MnNi2AuN (space group P4/mmm) was studied in DFT-r2SCAN, where its number of electrons in occupied 2p states per N atom equals 4.4 and its centre of gravity of the occupied N 2p states with respect to the Fermi energy equals -6.05 eV.